Simulation summary

Formula  Symmetry  Case  Theory  Result
B2AsSb  R3m  +1.6% biaxial strain in the (0001) plane  PBEsol+D3  energy relative to the unstrained cell 7.021 meV/atom; mean in-plane stress, positive in tension 4.611 GPa
Li2NaTaS4  P-42m  +3% biaxial strain in the (001) plane  r2SCAN  energy relative to the unstrained cell 5.035 meV/atom; mean in-plane stress, positive in tension 0.795 GPa
Li2Ta2SeS3  P3m1  +0.75% uniaxial strain along [1-100]  PBEsol  energy relative to the unstrained cell 0.506 meV/atom; uniaxial stress, positive in tension 1.363 GPa
In2PAs  No. 156  +1.2% biaxial strain in the (0001) plane  GFN1-xTB (tight binding)  energy relative to the unstrained cell 2.464 meV/atom; mean in-plane stress, positive in tension 1.213 GPa
4H-tin disulfide  -  +1.5% shear strain between [1-100] and [11-20]  optB88-vdW  energy relative to the unstrained cell 0.707 meV/atom; shear stress 0.641 GPa
cristobalite-type germanium dioxide  No. 92  +2% biaxial strain in the (110) plane  r²SCAN+D3(BJ)-ATM  energy relative to the unstrained cell 1.593 meV/atom; mean in-plane stress, positive in tension 0.877 GPa
Cs2KRbCa4Sb4  I4mm  -0.5% uniaxial strain along [100]  MACE-MPA-0 (machine-learned potential)  energy relative to the unstrained cell 0.103 meV/atom; uniaxial stress, positive in tension -0.161 GPa
Ti2CuPd5  I4/mmm  -3.6% biaxial strain in the (001) plane  EAM (force field)  energy relative to the unstrained cell 16.08 meV/atom; mean in-plane stress, positive in tension -5.258 GPa
LiTlZrF6  P312  +3% biaxial strain in the (0001) plane  AM05  energy relative to the unstrained cell 4.857 meV/atom; mean in-plane stress, positive in tension 1.363 GPa
Al5P3As2  No. 160  +2.4% biaxial strain in the (0001) plane  PET-OMat-S (machine-learned potential)  energy relative to the unstrained cell 12.64 meV/atom; mean in-plane stress, positive in tension 3.757 GPa
Cu3TaS3Te  R3m  +2.25% shear strain between [0001] and [1-100]  r2SCAN  energy relative to the unstrained cell 1.158 meV/atom; shear stress 0.747 GPa
RbAlPH  No. 186  -3% biaxial strain in the (0001) plane  rev-vdW-DF2  energy relative to the unstrained cell 13.70 meV/atom; mean in-plane stress, positive in tension -3.481 GPa
MAX-phase niobium gallium carbide  -  +2.4% biaxial strain in the (10-10) plane  CHGNet 0.3.0 (machine-learned potential)  energy relative to the unstrained cell 5.268 meV/atom; mean in-plane stress, positive in tension 2.605 GPa
Sc3AlN4  No. 139  -0.5% biaxial strain in the (001) plane  SevenNet-l3i5 (machine-learned potential)  energy relative to the unstrained cell 0.684 meV/atom; mean in-plane stress, positive in tension -2.035 GPa
CaClI  No. 12  -1.5% uniaxial strain along [001]  SevenNet-l3i5+D3(BJ) (machine-learned potential)  energy relative to the unstrained cell 0.657 meV/atom; uniaxial stress, positive in tension -0.418 GPa
Zn2Si2PAs3  No. 5  +3% biaxial strain in the (001) plane, other dimensions held  PET-OMat-S (machine-learned potential)  energy relative to the unstrained cell 19.12 meV/atom; mean in-plane stress, positive in tension 4.452 GPa
tetragonal yttrium niobate  -  +0.8% biaxial strain in the (001) plane  r2SCAN  energy relative to the unstrained cell 1.674 meV/atom; mean in-plane stress, positive in tension 2.666 GPa
LiCaCoH6  No. 216  +2% biaxial strain in the (110) plane, other dimensions held  MACE-MPA-0 (machine-learned potential)  energy relative to the unstrained cell 2.529 meV/atom; mean in-plane stress, positive in tension 2.208 GPa
Y3Ru2Au  No. 123  +1.5% uniaxial strain along [100]  PET-OMAD-S (machine-learned potential)  energy relative to the unstrained cell 1.713 meV/atom; uniaxial stress, positive in tension 1.811 GPa
SiSn  Pmma  +3.6% biaxial strain in the (001) plane  vdW-DF-C09  energy relative to the unstrained cell 17.17 meV/atom; mean in-plane stress, positive in tension 2.822 GPa
InAl3As2Sb2  R3m  +3% biaxial strain in the (0001) plane  LDA  energy relative to the unstrained cell 18.39 meV/atom; mean in-plane stress, positive in tension 3.521 GPa
NaGeSb  P63mc  -1% biaxial strain in the (0001) plane  r2SCAN  energy relative to the unstrained cell 1.569 meV/atom; mean in-plane stress, positive in tension -0.912 GPa
Al2PSb  No. 160  +1.2% biaxial strain in the (0001) plane  LAK  energy relative to the unstrained cell 3.276 meV/atom; mean in-plane stress, positive in tension 1.710 GPa
Pb5SnS5Se  No. 156  +3.6% biaxial strain in the (0001) plane, other dimensions held  PET-MAD-S 1.6 (machine-learned potential)  energy relative to the unstrained cell 24.27 meV/atom; mean in-plane stress, positive in tension 3.743 GPa
Cs2CaI4  No. 139  +1.6% biaxial strain in the (001) plane  PBEsol  energy relative to the unstrained cell 2.135 meV/atom; mean in-plane stress, positive in tension 0.416 GPa
InBN2  No. 115  +1.5% uniaxial strain along [001]  mBEEF  energy relative to the unstrained cell 2.230 meV/atom; uniaxial stress, positive in tension 4.994 GPa
yavapaiite-type BaHfP2O8  -  -0.75% uniaxial strain along [001]  PBEsol  energy relative to the unstrained cell 0.235 meV/atom; uniaxial stress, positive in tension -0.692 GPa
Mo2TiSi3  No. 38  -0.75% uniaxial strain along [010]  MACE-MPA-0 (machine-learned potential)  energy relative to the unstrained cell 0.992 meV/atom; uniaxial stress, positive in tension -2.991 GPa
Sc2MoAl2Ga  No. 12  +5.4% shear strain between [010] and [100]  PET-OMAD-S (machine-learned potential)  energy relative to the unstrained cell 11.21 meV/atom; shear stress 3.924 GPa
BaSr3O4  No. 221  -2% biaxial strain in the (001) plane  r2SCAN  energy relative to the unstrained cell 9.157 meV/atom; mean in-plane stress, positive in tension -4.215 GPa
SnSi5  Imm2  -4.5% uniaxial strain along [001], other dimensions held  PBEsol  energy relative to the unstrained cell 19.47 meV/atom; uniaxial stress, positive in tension -6.192 GPa
ScInSe2  No. 194  +1% biaxial strain in the (0001) plane  PBEsol  energy relative to the unstrained cell 1.307 meV/atom; mean in-plane stress, positive in tension 0.853 GPa